{"formula": "NbRu2Ir", "sg": "P4/mmm", "xc": "r2SCAN", "near-Fermi-level density of states (DOS, window half-width ≈ 0.2 eV) [states/eV per atom]": 0.896, "Fermi-surface average of vF [10⁵ m/s]": 4.898, "Hill shear modulus [GPa]": 159.6, "Young's modulus (Voigt–Reuss–Hill average) [GPa]": 407.9, "single-crystal elastic constant C11 [GPa]": 443.5, "single-crystal elastic constant C12 [GPa]": 240.7}
{"formula": "Au5Pd", "sg": "R32", "xc": "r2SCAN+D3(BJ)-ATM+SOC", "near-Fermi-level density of states (DOS, window half-width ≈ 0.2 eV) [states/eV per atom]": 0.304}
{"formula": "CsCl-type MgAg", "xc": "PBE+D3(BJ)", "near-Fermi-level density of states (DOS, window half-width ≈ 0.2 eV) [states/eV per atom]": 0.277, "Fermi-surface average of vF [10⁵ m/s]": 12.77, "direction-averaged Drude plasma frequency [eV]": 8.573, "orientation-averaged ρλ product [10⁻¹⁶ Ω m²]": 9.023}
{"formula": "merenskyite (PdTe2)", "case": "biaxial ε∥ = -2.4%, (0001) plane", "xc": "RPBE", "near-Fermi-level density of states (DOS, window half-width ≈ 0.2 eV) [states/eV per atom]": 0.511, "Fermi-surface average of vF [10⁵ m/s]": 6.257, "strain energy [meV atom⁻¹]": 10.49, "avg. in-plane stress (+ = tension) [GPa]": -2.613}
{"formula": "MoRuRhAl", "sg": "P4mm", "case": "with the lattice vectors of NbRuRhAl", "xc": "PBEsol", "near-Fermi-level density of states (DOS, window half-width ≈ 0.2 eV) [states/eV per atom]": 0.788, "Fermi-surface average of vF [10⁵ m/s]": 3.626, "direction-averaged Drude plasma frequency [eV]": 4.902, "ab-plane unscreened plasma frequency [eV]": 5.265, "Drude plasma energy ħω_p along the c axis [eV]": 4.083, "orientation-averaged ρλ product [10⁻¹⁶ Ω m²]": 8.881}
{"formula": "IrAgCu2", "sg": "I-4m2", "xc": "r2SCAN", "near-Fermi-level density of states (DOS, window half-width ≈ 0.2 eV) [states/eV per atom]": 0.597, "Fermi-surface average of vF [10⁵ m/s]": 2.849, "single-crystal elastic constant C11 [GPa]": 187.7, "single-crystal elastic constant C12 [GPa]": 204.6, "single-crystal elastic constant C13 [GPa]": 161.2, "single-crystal elastic constant C33 [GPa]": 229.0}
{"formula": "AgZn", "sg": "Fd-3m", "xc": "PBEsol", "near-Fermi-level density of states (DOS, window half-width ≈ 0.2 eV) [states/eV per atom]": 0.245, "Fermi-surface average of vF [10⁵ m/s]": 14.16, "single-crystal elastic constant C11 [GPa]": 105.8, "single-crystal elastic constant C12 [GPa]": 113.6, "single-crystal elastic constant C44 [GPa]": 49.49}
{"formula": "antiperovskite Ni3CdN", "xc": "r2SCAN", "near-Fermi-level density of states (DOS, window half-width ≈ 0.2 eV) [states/eV per atom]": 0.573, "direction-averaged Drude plasma frequency [eV]": 3.585, "orientation-averaged ρλ product [10⁻¹⁶ Ω m²]": 13.60}
{"formula": "hexagonal Ag2O", "case": "with the lattice vectors of Ag2F", "xc": "PBE", "near-Fermi-level density of states (DOS, window half-width ≈ 0.2 eV) [states/eV per atom]": 0.877, "Fermi-surface average of vF [10⁵ m/s]": 2.259}
{"formula": "shandite-type Ni3In2S2", "xc": "r2SCAN", "near-Fermi-level density of states (DOS, window half-width ≈ 0.2 eV) [states/eV per atom]": 0.404}
{"formula": "RhPtNiAl3", "sg": "P4mm", "xc": "PBEsol", "near-Fermi-level density of states (DOS, window half-width ≈ 0.2 eV) [states/eV per atom]": 0.369, "Hill shear modulus [GPa]": 67.01, "Young's modulus (Voigt–Reuss–Hill average) [GPa]": 180.3, "single-crystal elastic constant C11 [GPa]": 250.8, "single-crystal elastic constant C12 [GPa]": 154.8, "single-crystal elastic constant C13 [GPa]": 178.8}
{"formula": "zinc-blende SnGe", "case": "biaxial ε∥ = +3%, (001) plane", "xc": "LDA", "near-Fermi-level density of states (DOS, window half-width ≈ 0.2 eV) [states/eV per atom]": 0.087}
{"formula": "hexagonal VSi2", "xc": "r2SCAN", "near-Fermi-level density of states (DOS, window half-width ≈ 0.2 eV) [states/eV per atom]": 0.548}
{"formula": "C16 Al2Cu", "case": "at p = 1.5 GPa", "xc": "LDA", "near-Fermi-level density of states (DOS, window half-width ≈ 0.2 eV) [states/eV per atom]": 0.327}
{"formula": "CSi3", "sg": "P-4m2", "xc": "LDA", "near-Fermi-level density of states (DOS, window half-width ≈ 0.2 eV) [states/eV per atom]": 0.132}
{"formula": "Cu", "xc": "PBEsol", "near-Fermi-level density of states (DOS, window half-width ≈ 0.2 eV) [states/eV per atom]": 0.298, "Fermi-surface average of vF [10⁵ m/s]": 10.87, "direction-averaged Drude plasma frequency [eV]": 9.089, "orientation-averaged ρλ product [10⁻¹⁶ Ω m²]": 6.509, "measured": "plasma energy 9.3 eV (bulk, Drude parameter)"}